Calculated properties

| Formula | Symmetry | Functional | Atomic volume [Å^3/atom] |
|---|---|---|---|
| CaY15Pt16P16 | Fmm2 | DFT-r2SCAN | 19 |